Task: estimate the PBE result for CsCl-type IrAl.
Answer: density 13.27 g/cc, mean NN distance 2.612 angstrom, a-axis lattice constant 3.016 angstrom and mean bond length between the Ir site and its 8 nearest neighbours 2.612 angstrom
Measurements on it find a density of 13.709 g/cm³ (X-ray) and a = 2.983 Å (CsCl type).

Q: What does PBE give for ordered PbZr₀.₅Ti₀.₅O₃ [P4/mmm, tetragonal]?
A: The formation energy from the elements is -2.35 eV per atom.